Calculations on Li3TlTeSe2 (P4/mmm) with PET-MAD-S 1.6 (machine-learned potential) (remark: doubtful: the cell and its end members may not have kept one structure) yield a mixing enthalpy with respect to Pm-3m Li3TlTe3 and Pm-3m Li3TlSe3 of 22.21 meV per atom.